Computed values

With HSE06, we obtain for the neutral gallium vacancy (V<sub>Ga</sub>) (site 2 of 3) in Ga<sub>5</sub>Al<sub>3</sub>AsSb<sub>7</sub> (space group Pmm2) (32-atom cell, from the pure elements) (remark: doubtful: it includes the strain energy of another functional's geometry) an energy of formation of 3.03 eV.

With r²SCAN, we obtain for the neutral strontium vacancy (V<sub>Sr</sub>) (site 1 of 4) in Sr<sub>4</sub>Zr<sub>4</sub>O<sub>11</sub> (space group P1) (38-atom cell, from the pure elements) an energy of formation of 2.32 eV.

With PET-OMat-S (machine-learned potential), we obtain for a neutral Ag vacancy in TiCoAgAl (space group P4mm) (32-atom cell, from the pure elements) an energy of formation of 1.14 eV.

Calculations on a neutral Ge-on-Si antisite (site 1 of 5) in Sn2Si5Ge7 (space group P1) (28-atom cell, from the pure elements) with PBEsol yield an energy of formation of -0.04 eV.

Calculations on the neutral platinum vacancy (V<sub>Pt</sub>) in C15 YbPt<sub>2</sub> (24-atom cell, Yb-rich) with PBEsol yield an energy of formation of 0.85 eV.

Calculations on the neutral indium vacancy (V<sub>In</sub>) in Ba<sub>2</sub>InGa<sub>3</sub> (space group Fmmm) (24-atom cell, from the pure elements) with r2SCAN+D3(BJ) yield an energy of formation of 1.72 eV.

Calculations on a neutral Zn interstitial in Cd2Zn3S2Se3 (space group Imm2) (30-atom cell, from the pure elements) with HSE06 (remark: doubtful: it includes the strain energy of another functional's geometry) yield an energy of formation of 2.80 eV.

Calculations on a neutral Bi vacancy (next to 4 Bi, 4 Ca and 4 Sn) in CaSn2Bi2 (space group Cmcm) (30-atom cell, from the pure elements) with PBEsol yield an energy of formation of 0.89 eV.

Calculations on a neutral S vacancy (site 2 of 4) in LiMoS2 (space group P-1) (32-atom cell, from the pure elements) with AM05 (remark: doubtful: it includes the strain energy of another functional's geometry) yield an energy of formation of 4.11 eV.

Calculations on the neutral nickel vacancy (Vac<sub>Ni</sub>) in VFe<sub>2</sub>Ni (space group P4/mmm) (32-atom cell, from the pure elements) with MACE-MPA-0 (machine-learned potential) yield an energy of formation of 2.15 eV.

Calculations on a neutral iron antisite on the boron site (Fe<sub>B</sub>) in tetragonal diiron boride (space group I4/mcm) (24-atom cell, Fe-rich) with SevenNet-0 (machine-learned potential) yield an energy of formation of 0.69 eV.

Calculations on the neutral aluminum self-interstitial (Al<sub>i</sub>) in LuAuAl (space group P31m) (27-atom cell, from the pure elements) with TM (remark: doubtful: it includes the strain energy of another functional's geometry) yield an energy of formation of 2.63 eV.

With HSE06, we obtain for the neutral aluminum vacancy (V<sub>Al</sub>) (4-fold site) in Mg<sub>2</sub>InAl<sub>3</sub>O<sub>8</sub> (space group C2/m) (28-atom cell, from the pure elements) (remark: doubtful: it includes the strain energy of another functional's geometry) an energy of formation of 12.87 eV.

Calculations on a neutral N interstitial in TaPt9Ga2 (space group P4/mmm) (24-atom cell, from the pure elements) with r2SCAN+SOC (remark: doubtful: it includes the strain energy of another functional's geometry) yield an energy of formation of 3.55 eV.

Calculations on a neutral Cu-on-Ge antisite in Cu5Ge (space group C2/m) (36-atom cell, Cu-rich) with PET-OMat-S (machine-learned potential) yield an energy of formation of -0.03 eV.

Calculations on a neutral nitrogen interstitial defect (N<sub>i</sub>) in La<sub>9</sub>In<sub>3</sub>C<sub>2</sub> (space group P-3m1) (28-atom cell, from the pure elements) with PET-OMAD-S (machine-learned potential) yield an energy of formation of -2.21 eV.

With PBEsol, we obtain for a neutral Ga-on-Cu antisite (5-fold site) in Ca2Cu3ZnGa4 (space group P-4m2) (30-atom cell, from the pure elements) an energy of formation of -0.26 eV.

Calculations on the neutral lithium vacancy (V<sub>Li</sub>) in lithium hexafluorotitanate (space group P-31m) (27-atom cell, from the pure elements) with r²SCAN yield an energy of formation of 7.75 eV.

Calculations on a neutral palladium antisite on the tellurium site (Pd<sub>Te</sub>) in Pd<sub>7</sub>Te (space group Fm-3m) (32-atom cell, Te-rich) with vdW-DF (remark: doubtful: it includes the strain energy of another functional's geometry) yield an energy of formation of -0.53 eV.

With r²SCAN, we obtain for the neutral platinum vacancy (V<sub>Pt</sub>) (5-fold site) in La<sub>2</sub>Pt<sub>3</sub>InSi<sub>4</sub> (space group P-4m2) (30-atom cell, from the pure elements) an energy of formation of 2.75 eV.

Calculations on the neutral tellurium self-interstitial (Te<sub>i</sub>) in Sc<sub>3</sub>Sb<sub>2</sub>Te (space group P6<sub>3</sub>/mmc) (48-atom cell, from the pure elements) with LDA (remark: doubtful: it includes the strain energy of another functional's geometry) yield an energy of formation of 3.10 eV.

With r²SCAN, we obtain for a neutral Ga vacancy (next to 1 In, 1 P and 2 Sb) in In3Ga3P4Sb2 (space group P1) (36-atom cell, from the pure elements) an energy of formation of 2.19 eV.

With MS-B86bl, we obtain for the neutral platinum self-interstitial (Pt<sub>i</sub>) in TiSn<sub>2</sub>PtS<sub>8</sub> (space group P2/m) (24-atom cell, from the pure elements) (remark: doubtful: it includes the strain energy of another functional's geometry) an energy of formation of 1.05 eV.

With vdW-DF-C09, we obtain for a neutral zinc antisite on the antimony site (Zn<sub>Sb</sub>) in CsTlZn<sub>2</sub>Sb<sub>2</sub> (space group P-3m1) (24-atom cell, from the pure elements) (remark: doubtful: it includes the strain energy of another functional's geometry) an energy of formation of 2.23 eV.